Calculated properties

## Ca3GaGe2 (space group Pnma)
r²SCAN results
ρλ along the worst axis: 123 ×10⁻¹⁶ Ω m²

## MnFe14Zn (space group Cmmm)
r²SCAN results
ρλ along the worst axis: 13.6 ×10⁻¹⁶ Ω m²
charge-current spin polarization Pj: 73 %

## AcIr3Ge2 (space group P6/mmm)
r²SCAN results
ρλ along the worst axis: 39.7 ×10⁻¹⁶ Ω m²

## La4PdZn3 (space group P4/mmm)
r²SCAN results
ρλ along the worst axis: 26.9 ×10⁻¹⁶ Ω m²

## Sr2Cu3AgSb4 (space group P-4m2)
r²SCAN results
ρλ along the worst axis: 55.9 ×10⁻¹⁶ Ω m²

## Ca2RhAl3 (space group P63/mmc)
r²SCAN results
ρλ along the worst axis: 24.7 ×10⁻¹⁶ Ω m²

## Sc2Zr3Al3 (space group Pm)
r²SCAN results
ρλ along the worst axis: 39.7 ×10⁻¹⁶ Ω m²

## Ti6CrGa2 (space group P-62m)
r²SCAN results
ρλ along the worst axis: 56.9 ×10⁻¹⁶ Ω m²

## ordered Sr0.5Ca0.5MgIn (space group P-3m1)
r²SCAN results
ρλ along the worst axis: 25.0 ×10⁻¹⁶ Ω m²

## Sc2CoNiAl4 (space group Amm2)
r²SCAN results
ρλ along the worst axis: 17.4 ×10⁻¹⁶ Ω m²

## Y8NSe3S3 (space group R-3m)
r²SCAN results
ρλ along the worst axis: 79.0 ×10⁻¹⁶ Ω m²

## Mn3ZnC2 (space group P63/mmc)
r²SCAN results
ρλ along the worst axis: 22.6 ×10⁻¹⁶ Ω m²
charge-current spin polarization Pj: 36 %

## Nb5ZnB2 (space group I4/mcm)
r²SCAN results
ρλ along the worst axis: 17.8 ×10⁻¹⁶ Ω m²

## EuCr2B6 (space group Immm)
r²SCAN results
ρλ along the worst axis: 23.5 ×10⁻¹⁶ Ω m²

## La8Ge5S (space group I-4)
r²SCAN results
ρλ along the worst axis: 47.2 ×10⁻¹⁶ Ω m²
charge-current spin polarization Pj: 51 %

## Ba2Ag15Ga2 (space group R-3m)
r²SCAN results
ρλ along the worst axis: 22.9 ×10⁻¹⁶ Ω m²

## La3Cu2Ga7 (space group R-3m)
r²SCAN results
ρλ along the worst axis: 24.9 ×10⁻¹⁶ Ω m²

## Ba3SrAu (space group Cm)
r²SCAN results
ρλ along the worst axis: 121 ×10⁻¹⁶ Ω m²
charge-current spin polarization Pj: 6 %

## RhZn2Ga (space group P63/mmc)
r²SCAN results
ρλ along the worst axis: 14.6 ×10⁻¹⁶ Ω m²

## Ti2Pd2Cu2InAl (space group P-4m2)
r²SCAN results
ρλ along the worst axis: 20.3 ×10⁻¹⁶ Ω m²

## MnAsTe4 (space group P2/m)
r²SCAN+rVV10 results
ρλ along the worst axis: 32.6 ×10⁻¹⁶ Ω m²
charge-current spin polarization Pj: 20 %

## La2RuCuN (space group P4/mmm)
r²SCAN results
ρλ along the worst axis: 18.7 ×10⁻¹⁶ Ω m²

## Zr6IrGa2 (space group P-62m)
r²SCAN results
ρλ along the worst axis: 19.6 ×10⁻¹⁶ Ω m²

## PuPtIn (space group P-62m)
r²SCAN results
ρλ along the worst axis: 40.3 ×10⁻¹⁶ Ω m²